According to r2SCAN+rVV10 shifted to the HSE06 gap, ordered ZnTe0.5Se0.5 (space group R3m, No. 160) has a long-wavelength refractive index of 2.62, an ion-clamped dielectric constant of 6.87, a refractive index at a wavelength of 589 nm of 2.84, an optical anisotropy Δn in the long-wavelength limit of 0.009, a Δn(589 nm) of 0.123 and a direct absorption edge (α = 1 μm⁻¹) of 1.91 eV.

At the r2SCAN+rVV10 shifted to the HSE06 gap level, BaIn4Se7 (space group Pmn2_1, No. 31) shows a long-wavelength refractive index of 2.58, an ion-clamped dielectric constant of 6.68, a refractive index at a wavelength of 589 nm of 2.91, an optical anisotropy Δn in the long-wavelength limit of 0.193, a Δn(589 nm) of 0.288 and a direct absorption edge (α = 1 μm⁻¹) of 2.24 eV.

According to r2SCAN+rVV10 shifted to the HSE06 gap, C4H14F5N2Sc (space group Ibam, No. 72) has a long-wavelength refractive index of 1.51, an ion-clamped dielectric constant of 2.27, a refractive index at a wavelength of 589 nm of 1.51, an optical anisotropy Δn in the long-wavelength limit of 0.008, a Δn(589 nm) of 0.009 and an Abbe no. of 85.

According to r2SCAN shifted to the HSE06 gap, Ce2LiN3 (space group Immm, No. 71) has a long-wavelength refractive index of 2.84, an ion-clamped dielectric constant of 8.07, a refractive index at a wavelength of 589 nm of 3.20, an optical anisotropy Δn in the long-wavelength limit of 0.093, a Δn(589 nm) of 0.129 and a direct absorption edge (α = 1 μm⁻¹) of 2.50 eV.

According to r2SCAN+rVV10 shifted to the HSE06 gap, SSeSn (space group P6_3mc, No. 186) has a long-wavelength refractive index of 2.86, an ion-clamped dielectric constant of 8.17, a refractive index at a wavelength of 589 nm of 3.31, an optical anisotropy Δn in the long-wavelength limit of 0.103, a Δn(589 nm) of 0.076 and a direct absorption edge (α = 1 μm⁻¹) of 2.14 eV.

According to r2SCAN shifted to the HSE06 gap, Co4LiSb4V3 (space group I-42m, No. 121) has a long-wavelength refractive index of 4.39, an ion-clamped dielectric constant of 19.3, a refractive index at a wavelength of 589 nm of 6.66, an optical anisotropy Δn in the long-wavelength limit of 0.006, a Δn(589 nm) of 0.024 and a direct absorption edge (α = 1 μm⁻¹) of 1.68 eV.

At the r2SCAN+rVV10 shifted to the HSE06 gap level, CeDy3K3Se8 (space group R-3m, No. 166) shows a long-wavelength refractive index of 2.30, an ion-clamped dielectric constant of 5.28, a refractive index at a wavelength of 589 nm of 2.54, an optical anisotropy Δn in the long-wavelength limit of 0.216, a Δn(589 nm) of 0.386 and a direct absorption edge (α = 1 μm⁻¹) of 2.39 eV.

According to r2SCAN+U shifted to the HSE06 gap, CoCsF6Rh (space group Imma, No. 74) has a long-wavelength refractive index of 1.67, an ion-clamped dielectric constant of 2.80, a refractive index at a wavelength of 589 nm of 1.72, an optical anisotropy Δn in the long-wavelength limit of 0.046, a Δn(589 nm) of 0.084 and a direct absorption edge (α = 1 μm⁻¹) of 3.03 eV.